First-principles data

Q: What does PET-MAD-S 1.6 (machine-learned potential) give for Zr3W2 (space group I4/mmm) (on the lattice of Ta3W2)?
A: The bulk modulus is 197 GPa.

Q: What does DFT-PBEsol give for Ir3Si2 (space group P-3m1) (+2% biaxial strain in the (0001) plane, other dimensions held)?
A: The density of states within about 0.2 eV of the Fermi level is 0.214 states/eV per atom, the energy relative to the unstrained cell is 20.77 meV/atom and the mean in-plane stress, positive in tension is 11.44 GPa.

Q: What does N12 give for LiSr2CuO4 (space group P4/mmm)?
A: The elastic constant C33 is 186.4 GPa, the elastic constant C44 is 47.49 GPa, the Poisson's ratio (Hill average) is 0.266, the longitudinal speed of sound in a polycrystal is 5.976 km/s, the transverse speed of sound in a polycrystal is 3.376 km/s and the elastic Debye temperature is 476.4 K.

Q: What does PET-OMat-S (machine-learned potential) give for Mg3MnO4 (space group Pmmm) (-0.8% biaxial strain in the (010) plane)?
A: The energy relative to the unstrained cell is 1.090 meV/atom and the mean in-plane stress, positive in tension is -2.223 GPa.